Calculated properties

r2SCAN meta-GGA predicts that Mn2TiO6(10-10) (space group No. 162) (8.3 Å thick layer) (remark: not the ground state) has a specific surface energy of 2.0 J m⁻².

PET-OMAD-S (machine-learned potential) gives InPd2(110) (space group No. 12) (14.7 Å thick layer) a specific surface energy of 1.5 J m⁻².

SCAN+rVV10 gives SnPb2S2Te(10-10) (space group No. 164) (14.8 Å thick layer) (remark: doubtful: it includes the strain energy of another functional's geometry) a specific surface energy of 0.3 J m⁻².

HSE06 hybrid DFT predicts that Bi2AuPd3Sb6(0001) (space group No. 148) (3.7 Å thick layer) (remark: doubtful: it includes the strain energy of another functional's geometry) has a specific surface energy of 0.4 J m⁻².

DFT-LDA predicts that Al2In2PSb3(010) (space group No. 8) (8.7 Å thick layer) (remark: doubtful: it includes the strain energy of another functional's geometry) has a specific surface energy of 0.6 J m⁻².

HSE06 hybrid DFT gives the (001) surface of NaOsO3 (space group Pnma) (10.6 Å film) (remark: doubtful: it includes the strain energy of another functional's geometry) a specific surface energy of 1.1 J m⁻².

r2SCAN meta-GGA gives HgK2Cl4(010) (space group No. 12) (4.2 Å thick layer) a specific surface energy of 0.1 J m⁻².

GGA-PBEsol predicts that Mn5Nb4Zr(110) (space group No. 123) (4.3 Å thick layer) has a specific surface energy of 2.5 J m⁻².

revTPSS predicts that Ir2NbYSb2(110) (space group No. 31) (8.0 Å thick layer) (remark: doubtful: it includes the strain energy of another functional's geometry) has a specific surface energy of 1.9 J m⁻².

SevenNet-l3i5 (machine-learned potential) gives FeRu2Nb(110) (space group No. 123) (6.6 Å thick layer) a specific surface energy of 1.9 J m⁻².

rSCAN predicts that MgCaS2(001) (space group No. 63) (13.7 Å thick layer) (remark: doubtful: it includes the strain energy of another functional's geometry) has a specific surface energy of 0.3 J m⁻².

PET-OMat-S (machine-learned potential) gives BiIn2Ti5(100) (space group No. 139) (8.4 Å thick layer) a specific surface energy of 1.1 J m⁻².

WC gives Cu4Sc3Si2(10-10) (space group No. 189) (5.5 Å thick layer) (remark: doubtful: it includes the strain energy of another functional's geometry) a specific surface energy of 2.2 J m⁻².

EAM (force field) gives Cu5Ta(110) (space group No. 123) (3.8 Å thick layer) a specific surface energy of 1.7 J m⁻².

BEEF-vdW gives the (001) surface of BaMg2Au (space group Cmcm) (16.8 Å film) (remark: doubtful: it includes the strain energy of another functional's geometry) a specific surface energy of 0.7 J m⁻².

HSEsol gives the (100) surface of CaZn2GaSi (space group I-4m2) (4.0 Å film) (remark: doubtful: it includes the strain energy of another functional's geometry) a specific surface energy of 0.9 J m⁻².

DFT-LDA predicts that Ga2SSeTe(010) (space group No. 8) (3.9 Å thick layer) (remark: doubtful: it includes the strain energy of another functional's geometry) has a specific surface energy of 0.4 J m⁻².

HSEsol gives BeP2(001) (space group No. 14) (3.4 Å thick layer) (remark: doubtful: it includes the strain energy of another functional's geometry) a specific surface energy of 1.0 J m⁻².

mBEEF predicts that Zn5Ni2La(010) (space group No. 71) (3.6 Å thick layer) (remark: doubtful: it includes the strain energy of another functional's geometry) has a specific surface energy of 1.1 J m⁻².

r2SCAN+rVV10 predicts that Ga4NiTi5(110) (space group No. 123) (3.9 Å thick layer) (remark: doubtful: it includes the strain energy of another functional's geometry) has a specific surface energy of 1.7 J m⁻².

GAM gives Al2Ti6O(0001) (space group No. 164) (9.3 Å thick layer) (remark: doubtful: it includes the strain energy of another functional's geometry) a specific surface energy of 2.8 J m⁻².

DFT-LDA gives Pd2SrSb(001) (space group No. 62) (9.5 Å thick layer) (remark: doubtful: it includes the strain energy of another functional's geometry) a specific surface energy of 1.2 J m⁻².

HSE06 hybrid DFT predicts that the (11-20) surface of InMnGaF6 (space group P312) (10.9 Å film) has a specific surface energy of 0.3 J m⁻².

DFT-LDA gives hcp Ba(0001) (14.2 Å thick layer) a specific surface energy of 0.4 J m⁻².

GGA-PBEsol gives Cu2NiCo(11-20) (space group No. 166) (3.7 Å thick layer) a specific surface energy of 2.4 J m⁻².

r2SCAN meta-GGA gives IrKS2(11-20) (space group No. 160) (12.9 Å thick layer) a specific surface energy of 0.9 J m⁻².

PET-OMat-S+D3(BJ) (machine-learned potential) predicts that IrSiTe(100) (space group No. 14) (5.8 Å thick layer) has a specific surface energy of 1.3 J m⁻².

r2SCAN meta-GGA predicts that the (001) surface of Co5Ni2 (space group C2/m) (10.8 Å film) has a specific surface energy of 2.7 J m⁻².

GGA-PBEsol predicts that AlNiRu(001) (space group No. 63) (3.8 Å thick layer) has a specific surface energy of 2.3 J m⁻².

DFT-LDA gives the (11-20) surface of CaPtAs (space group P-6m2) (8.4 Å film) (remark: doubtful: it includes the strain energy of another functional's geometry) a specific surface energy of 1.2 J m⁻².

r2SCAN+SOC gives In3Cu(010) (space group No. 11) (15.8 Å thick layer) (remark: doubtful: it includes the strain energy of another functional's geometry) a specific surface energy of 0.6 J m⁻².

r2SCAN+rVV10 predicts that NiPtSi(100) (space group No. 129) (12.4 Å thick layer) has a specific surface energy of 2.3 J m⁻².